First-principles data

Compound  Symmetry  Functional  Remark  Result
ordered Mg0.5Zn0.5Pt2Al  R-3m, No. 166  r2SCAN meta-GGA  -  nearest-neighbour Pt–Zn distance 2.62 Å; nearest-neighbour Pt–Al distance 2.64 Å; nearest-neighbour Mg–Pt distance 2.68 Å
C19H15N3O2  P-1  HSE06 hybrid DFT  -  computed lowest direct bandgap 2.69 eV; computed SOC-corrected band gap 2.63 eV
Sc2Ru5Si3  Cmc2_1, No. 36  r2SCAN meta-GGA  -  Bader volume averaged over Sc sites 10.0 Å³; Bader volume averaged over Ru sites 18.1 Å³; Bader volume averaged over Si sites 12.0 Å³
Pd2PtAgB  P4/mmm, No. 123  r2SCAN meta-GGA  -  Bader volume averaged over Pd sites 15.8 Å³; Bader volume averaged over Pt sites 18.4 Å³; Bader volume averaged over Ag sites 16.4 Å³; Bader volume averaged over B sites 6.0 Å³
BaYAgSe2S  Cmcm, No. 63  HSE06 hybrid DFT  -  computed bandgap 2.16 eV
SrRhTeO6  P312, No. 149  r2SCAN shifted to the HSE06 gap  -  refractive index at 589 nm (E ⊥ c) 2.67; refractive index n in the crystallographic c direction at λ = 589 nm 2.04
Rh6IrZn  C2/m  r2SCAN meta-GGA  -  Vzz(Zn) -0.83 ×10²¹ V/m²; (Vxx − Vyy)/Vzz at the Zn site 0.08; magnitude of the Zn quadrupole coupling constant 2.43 MHz; highest Zn NQR frequency 0.729 MHz
Fr2RbAmF6  R-3m, No. 166  r2SCAN meta-GGA  -  occupation n_4p per Rb atom 6.0; rubidium 4p band centre (filled states only, valence band top at zero) -10.48 eV; occupation n_6d per Am atom 1.0; americium 6d band centre (filled states only, valence band top at zero) -5.48 eV; occupation n_5f per Am atom 6.2; americium 5f band centre (filled states only, valence band top at zero) -0.50 eV
ErAgSe2  P2_12_12_1, No. 19  r2SCAN meta-GGA  -  elastic tensor component C44 29.5 GPa; elastic tensor component C55 29.4 GPa; elastic tensor component C66 23.4 GPa
LaAg2BiO2Se2  P4mm  r2SCAN shifted to the HSE06 gap  -  n(0) 2.90; high-frequency dielectric constant ε∞ 8.41; RI at 589 nm 3.14; zero-frequency electronic birefringence Δn(0) 0.081; 589 nm birefringence 0.106; direct absorption edge (α = 1 μm⁻¹) 1.30 eV
C7H8MnO7  P3221  HSE06 hybrid DFT  -  computed bandgap 3.79 eV
Ca2AuAs2  C2/m, No. 12  r2SCAN meta-GGA  -  computed bandgap 0.00 eV
YPtGa4  P-1, No. 2  r2SCAN meta-GGA  -  nearest-neighbour Pt–Ga distance 2.48 Å; nearest-neighbour Ga–Ga distance 2.52 Å; nearest-neighbour Y–Ga distance 2.93 Å
La5Al4Br4  I4/mcm, No. 140  r2SCAN+rVV10  -  mean atoms-in-molecules (AIM) charge on La 1.33 e; mean atoms-in-molecules (AIM) charge on Al -0.84 e; mean atoms-in-molecules (AIM) charge on Br -0.82 e
Hf4CuC2S  P-6m2, No. 187  r2SCAN meta-GGA  -  heat of formation -0.97 eV atom⁻¹
Ni15Al4Sn  P4/mmm, No. 123  r2SCAN meta-GGA  metallic, and in good metals electrons carry most of the heat  B/G 2.06; P-wave velocity VP 6.34 km s⁻¹; vt 3.44 km s⁻¹; average speed of sound 3.84 km s⁻¹; characteristic Debye temperature Θ 509 K; minimum lattice thermal conductivity 1.5 W m-1 K-1